First-principles data

DFT-r2SCAN predicts that the thorium osmium arsenide ThOs4As12 (Im-3) has a volume of 18 Å³ per atom.
DFT-PBE predicts that Rh3As2 (P-4m2) has a volume of 16 Å³ per atom.
DFT-r2SCAN gives FeCoAl5 intermetallic (Cm) a volume of 14 Å³ per atom.
DFT-r2SCAN predicts that the scandium zirconium nickel carbide Sc2Zr2NiC5 (Cm) has a volume of 12 Å³ per atom.